Computed values

Sm2Y2BiSb in I4mm
functional: the free ion's multiplets
μ_eff (free f ion, 300 K): 1.6 μB

EuHfO6P in No. 42
functional: the free ion's multiplets
μ_eff (free f ion, 300 K): 3.1 μB

CGe3Sm5 in No. 193
functional: the free ion's multiplets
μ_eff (free f ion, 300 K): 1.6 μB

ytterbium vanadate in No. 216
functional: the free ion's multiplets
μ_eff (free f ion, 300 K): 4.5 μB

Ba2YbSbO6 in Fm-3m
functional: the free ion's multiplets
μ_eff (free f ion, 300 K): 4.5 μB

DyLiTe2 in No. 10
functional: the free ion's multiplets
μ_eff (free f ion, 300 K): 10.6 μB

Li3EuMoN4 in I222
functional: the free ion's multiplets
μ_eff (free f ion, 300 K): 3.1 μB

Ba2Cl6Yb in No. 164
functional: the free ion's multiplets
μ_eff (free f ion, 300 K): 0.00 μB